Simulation summary

AuAlSTe (space group R3m)
functional: LAK
remark: doubtful: so small a gap may close between the k-points
computed electronic band gap: 0.06 eV

ordered Hf2In0.5Al0.5C (space group P-6m2, hexagonal)
functional: PBEsol
enthalpy of formation: -0.77 eV/atom

intermetallic Pd3HgCd3Sn (space group Pm, monoclinic), -1% biaxial strain in the (100) plane
functional: PBE
unit cell dimension a: 5.822 Å
cell length b: 4.449 Å
length of lattice vector c: 6.011 Å
theoretical density: 10.69 g/cc
mean nearest-neighbor separation: 2.780 Å
d_min(Pd–first shell): 2.751 Å

cadmium zirconium oxide (CdZrO3) (space group R3c, rhombohedral)
functional: SevenNet-0+D3(BJ) (machine-learned potential)
elastic stiffness constant C44: 64.23 GPa
polycrystalline Poisson's ratio ν (Hill average): 0.333
polycrystalline longitudinal sound velocity: 6.210 km/s
S-wave velocity of the polycrystalline material: 3.104 km/s
Θ_D (elastic): 437.7 K